First-principles data

* polonium (Po) [R-3m, No. 166], V_Po⁰, vs. pure elements, 32 atoms/cell: PET-MAD-S 1.6 (machine-learned potential) (remark: doubtful) formation energy 0.29 eV
* ScMo5 [Cmmm], neutral Sc vacancy, 36-atom cell, Sc-rich: SevenNet-0 (machine-learned potential) formation energy 2.31 eV
* Ge7Si [Pm], neutral Ge interstitial, 64-atom cell, Ge-rich: SOGGA (remark: doubtful: it includes the strain energy of another functional's geometry) formation energy 2.38 eV
* Mg3Y3RhCuZn [P3, No. 143], Rh_Mg⁰, vs. pure elements, 27 atoms/cell: r²SCAN formation energy -0.46 eV
* SrH2S2 [P-3m1, No. 164], V_Sr⁰, vs. pure elements, 45 atoms/cell: vdW-DF-C09 (remark: doubtful: it includes the strain energy of another functional's geometry) formation energy 7.86 eV
* Ta2RuAl3 [P63/mmc, No. 194], Ta_Ru⁰, vs. pure elements, 36 atoms/cell: r2SCAN+D3(BJ)-ATM formation energy 2.12 eV
* WPt9In2 [P4/mmm, No. 123], V_Pt⁰ (site 2 of 4), vs. pure elements, 24 atoms/cell: LDA (remark: doubtful: it includes the strain energy of another functional's geometry) formation energy 1.35 eV
* CrV2WN4 [P-6m2], neutral W-on-Cr antisite, 32-atom cell, from the pure elements: r2SCAN+rVV10 formation energy 0.08 eV
* BaAg2ZnF8 [P-1], neutral Ag vacancy, 36-atom cell, from the pure elements: optPBE-vdW (remark: doubtful: it includes the strain energy of another functional's geometry) formation energy 2.07 eV
* BeCdZnTe3 [P3m1, No. 156], Te_Cd⁰, vs. pure elements, 24 atoms/cell: r²SCAN formation energy 2.64 eV
* VNi5 [Cmmm], neutral V vacancy, 36-atom cell, Ni-rich: r²SCAN formation energy 1.99 eV
* Cs2Ga3 [Fmmm], neutral Ga vacancy (4-fold site), 30-atom cell, Cs-rich: PBEsol formation energy 0.93 eV
* ordered Ga0.5Al0.5N [P4/nmm, No. 129], H_i⁰, vs. pure elements, 32 atoms/cell: r2SCAN+D3(BJ)-ATM formation energy 3.53 eV
* YbPd2Si2 [I4/mmm], neutral Yb vacancy, 25-atom cell, from the pure elements: r²SCAN formation energy 3.99 eV
* PdAuAg4 [C2/m, No. 12], Au_Pd⁰, vs. pure elements, 36 atoms/cell: PBEsol formation energy 0.14 eV
* Ca2Zn2As3 [P-1, No. 2], V_Ca⁰ (10-fold site), vs. pure elements, 28 atoms/cell: PBEsol formation energy 3.77 eV
* Rb3Mn2Br7 [I4/mmm, No. 139], V_Mn⁰, vs. pure elements, 24 atoms/cell: PET-OMat-S (machine-learned potential) (remark: not the ground state) formation energy 1.40 eV
* GeSiC3 [Cm, No. 8], Si_Ge⁰ (4-fold site), vs. pure elements, 30 atoms/cell: OFR2 (remark: doubtful: it includes the strain energy of another functional's geometry) formation energy -0.84 eV
* Nb8CN3 [P-3m1, No. 164], V_C⁰, vs. pure elements, 48 atoms/cell: HSE06 (remark: doubtful: it includes the strain energy of another functional's geometry) formation energy 3.37 eV
* BaPt2Ga2 [I4/mmm], neutral Ga vacancy, 25-atom cell, from the pure elements: rev-vdW-DF2 (remark: doubtful: it includes the strain energy of another functional's geometry) formation energy 1.51 eV
* Nb2MoGa2 [P4/mbm, No. 127], O_i⁰, vs. pure elements, 30 atoms/cell: r²SCAN formation energy -2.40 eV
* La2Au4Ga3Sb [P-4m2], neutral Ga vacancy (5-fold site), 30-atom cell, from the pure elements: HSE06 (remark: doubtful: it includes the strain energy of another functional's geometry) formation energy 1.50 eV
* HfZrSe2Te2 [P3m1, No. 156], Te_Se⁰ (site 2 of 4), vs. pure elements, 48 atoms/cell: r2SCAN-L (remark: doubtful: it includes the strain energy of another functional's geometry) formation energy 0.77 eV
* PtPdNi2Si2 [P4mm, No. 99], Pd_Si⁰ (next to 4 Ni, 4 Pd and 1 Pt), vs. pure elements, 24 atoms/cell: LDA (remark: doubtful: it includes the strain energy of another functional's geometry) formation energy 2.98 eV
* ordered Sc0.5Al0.5N [P2/m, No. 10], V_N⁰ (site 3 of 4), vs. pure elements, 24 atoms/cell: PET-OMat-S (machine-learned potential) formation energy 3.59 eV
* Zr2PdS4 [I41/amd, No. 141], V_S⁰, vs. pure elements, 28 atoms/cell: PBEsol formation energy 3.61 eV
* L12 CrNi3 [Pm-3m, No. 221], Ni_Cr⁰, 32-atom simulation cell, Cr-rich chemical potentials: PBEsol formation energy 0.01 eV
* CaRhCoP2 [I-4m2, No. 119], Co_Rh⁰, vs. pure elements, 25 atoms/cell: HSE06 (remark: doubtful: it includes the strain energy of another functional's geometry) formation energy 1.00 eV
* Mg2ZnO3 [Ama2, No. 40], V_O⁰ (site 1 of 3), vs. pure elements, 24 atoms/cell: HSE06 (remark: doubtful: it includes the strain energy of another functional's geometry) formation energy 4.89 eV
* FrInO2 [I-42d, No. 122], V_Fr⁰, vs. pure elements, 32 atoms/cell: HSE06 (remark: doubtful: it includes the strain energy of another functional's geometry) formation energy 3.99 eV
* In4SbSe3 [I4/mmm, No. 139], V_Se⁰ (site 1 of 2), vs. pure elements, 32 atoms/cell: r2SCAN+SOC (remark: doubtful: it includes the strain energy of another functional's geometry) formation energy 1.89 eV
* Rh5Pt [P-62m, No. 189], V_Pt⁰, 36-atom simulation cell, Rh-rich chemical potentials: r2SCAN+rVV10 (remark: doubtful: it includes the strain energy of another functional's geometry) formation energy 2.07 eV